Computed values

## Co8Ir (space group I4/mmm, #139), (001) face, thickness t = 5.3 Å
DFT-PBEsol results
N(E) within ~0.2 eV of E_F: 1.586 states/eV per atom
near-E_F spin polarization: -70.18 %
maximum local spin moment: 1.921 Bohr magnetons

## pyrite-type plumbic oxide (space group Pa-3, #205)
DFT-PBEsol results
lattice parameter a: 5.376 Å
density ρ: 10.23 g/cm^3
average nearest-neighbor distance: 2.195 Å
separation of the closest pair of atoms: 2.195 Å
measured: PbO2 (tetragonal, P42/mnm): density 9375 kg/m³, or 9.375 g/cm³ (293 K)

## SnCdPbTe3 (space group Imm2, #44)
DFT-r2SCAN results
mean atomic volume: 31.8 A^3/atom

## Pd14CrTe (space group P4/mmm, #123), Cr_Pd (q = 0) (site 4 of 5), pure-element reservoirs, 32-atom supercell
SOGGA results
remark: doubtful: it includes the strain energy of another functional's geometry
formation enthalpy: 0.51 eV

## PdCa3Ba (space group I4mm, #107), V_Pd (q = 0), pure-element reservoirs, 25-atom supercell
MACE-MPA-0 (machine-learned potential) results
formation enthalpy: 1.62 eV

## Zn4Ba8N4SbAs2P (space group Cm, #8)
DFT-PBEsol results
mean atomic volume: 25.6 A^3/atom

## SiGe (space group R3, #146)
r2SCAN+rVV10 results
calculated energy of the lowest unoccupied state relative to the highest occupied state: 0.000 eV

## Y4AlS3 (space group Cmmm), In substituting for Al, 1 in 4
HSE03 results
N(E) within ~0.4 eV of E_F: 0.320 states/eV per atom

## Pd2PtTe3Se3 (space group P3m1, #156)
PET-OMat-S (machine-learned potential) results
lowest ω_opt(Γ) (< 0 if imaginary): 25.68 cm-1

## VMoO5 (space group P4/n), Sb substituting for V, 1 in 4
DFT-r2SCAN results
net spin magnetization integrated over the cell: 2 Bohr magnetons
maximum local spin moment: 0.638 Bohr magnetons

## Zn4Se3Te (space group Pmm2, #25), Bi_Te, 1-in-4 replacement
HSE06+D3(BJ) results
remark: doubtful: the moment doesn't fit the electron count, so bands are partly filled on this k-mesh
calculated largest eigenvalue gap in the neighborhood of the Fermi level: 1.092 eV
calculated energy of the lowest unoccupied state relative to the highest occupied state: 0.000 eV
net spin magnetization integrated over the cell: 0.500 Bohr magnetons
maximum local spin moment: 0.140 Bohr magnetons

## Mg6TiO8 (space group Fm-3m), Ga substituting for Mg, 16.7% Ga
rSCAN results
net spin magnetization integrated over the cell: 0.984 Bohr magnetons
maximum local spin moment: 0.789 Bohr magnetons

## VTa3Hf2C6 (space group P3m1, #156), Sc_Hf (site 2 of 2), 1-in-8 replacement
r2SCAN+SOC results
N(E) within ~0.4 eV of E_F: 0.276 states/eV per atom

## TiHf2O6 (space group P42/mnm, #136)
DFT-PBEsol results
E_f: -3.36 eV/atom

## Sn2Ge5Se2Te5 (space group Cm, #8)
DFT-r2SCAN results
calculated largest eigenvalue gap in the neighborhood of the Fermi level: 0.540 eV
calculated energy of the lowest unoccupied state relative to the highest occupied state: 0.540 eV

## SbSeCl (space group C2/m, #12), nanosheet, 2L
PET-MAD-S 1.6+D3(BJ) (machine-learned potential) results
energy of cleavage: 0.30 J m-2

## ZnCd4SeTe4 (space group Cm, #8), V_Cd (q = 0) (site 3 of 4), pure-element reservoirs, 30-atom supercell
DFT (LDA) results
remark: doubtful: it includes the strain energy of another functional's geometry
formation enthalpy: 2.69 eV

## TiNb2HfO8 (space group C2, #5), V_Nb (q = 0), 36-atom host supercell
vdW-DF-C09 results
remark: doubtful
net spin magnetization integrated over the cell: 0.010 Bohr magnetons

## NaZnSb (space group P4/nmm), neutral Na vacancy, under -1.5% of biaxial strain in the (001) plane, 24-atom cell
DFT-PBEsol results
N(E) within ~0.4 eV of E_F: 0.178 states/eV per atom

## GaPdY2 (space group P21/m, #11), V_Pd (q = 0), 32-atom host supercell
DFT-r2SCAN results
N(E) within ~0.4 eV of E_F: 0.650 states/eV per atom

## CaSr3Ba4Te8 (space group R-3m, #166)
DFT-r2SCAN results
mean atomic volume: 40.2 A^3/atom

## LaRbSe2 (space group R-3m, #166), (11-20) face, thickness t = 13.2 Å
r2SCAN+D3(BJ) results
valence band maximum below the vacuum level: 4.44 eV

## Ta2WC3 (space group I4/mmm), (001) surface, 13.2 Å film
DFT-r2SCAN results
N(E) within ~0.2 eV of E_F: 0.381 states/eV per atom

## Al2AgCuPtRhTi2 (space group I-4, #82)
r2SCAN+SOC results
calculated bandgap energy: 0.00 eV

## V3Ta2Hf2C7 (space group R3m, #160), N_C (site 5 of 7), doped with 4.76% nitrogen
r2SCAN+SOC results
N(E) within ~0.4 eV of E_F: 0.334 states/eV per atom

## Zn3Zr (space group P63/mmc, #194), (0001) face, thickness t = 6.5 Å
DFT-r2SCAN results
remark: doubtful
N(E) within ~0.2 eV of E_F: 0.570 states/eV per atom

## CaBa5 (space group P4/mmm, #123)
vdW-DF2 results
remark: doubtful: it includes the strain energy of another functional's geometry
E_f: 0.02 eV/atom

## RuW4Ta5 (space group P4/mmm, #123), (110) face, thickness t = 4.5 Å
rev-vdW-DF2 results
remark: doubtful: it includes the strain energy of another functional's geometry
γ_surf: 3.15 J m-2

## Ti3Ni4Ge2SnSi (space group Imm2)
DFT-PBEsol results
remark: doubtful: the cell and its end members may not have kept one structure
mixing energy relative to Ti3Ni4Ge2Si2 and Ti3Ni4Ge2Sn2 in the Immm structure: 2.780 meV per atom

## Mo2AsP (space group P-6m2, #187), Mo_As (q = 0), 36-atom host supercell
DFT (LDA) results
N(E) within ~0.4 eV of E_F: 0.480 states/eV per atom

## SnGe3 (space group P2/m, #10), (100) face, 13.6 Å slab, dangling bonds saturated with H
DFT-HSE06 results
remark: doubtful: a label or description may not fit the structure that was computed
calculated lowest direct band-gap energy E_dir: 0.467 eV

## AlNi5Pt6 (space group C2/m, #12)
DFT-r2SCAN results
lattice parameter a: 13.03 Å
lattice constant b: 5.470 Å
lattice parameter c: 4.489 Å
lattice parameter β (conventional cell): 94.53 deg